BeO (No. 160), Cl incorporated on the O sublattice
functional: the study of a defect in HSE06 (with r2SCAN's lattice and size correction)
HSE06 chlorine donor ionization energy: 1.60 eV
acceptor transition level of the defect above the valence band maximum (HSE06): 7.76 eV
deepest defect transition level measured from the nearer of the VBM and CBM (HSE06): 1.60 eV

Al2SeS2 (Cc), Cl on S's site
functional: the study of a defect in HSE06 (with r2SCAN+rVV10's lattice and size correction)
HSE06 chlorine donor ionization energy: 1.11 eV
acceptor transition level of the defect above the valence band maximum (HSE06): 2.07 eV
deepest defect transition level measured from the nearer of the VBM and CBM (HSE06): 1.11 eV

Lu2SeS2 (No. 15), Cl incorporated on the S sublattice
functional: a hydrogen-like model (on r2SCAN+rVV10's band mass)
remark: a hydrogen-like estimate
HSE06 chlorine donor ionization energy: 0.06 eV
deepest defect transition level measured from the nearer of the VBM and CBM (HSE06): 0.06 eV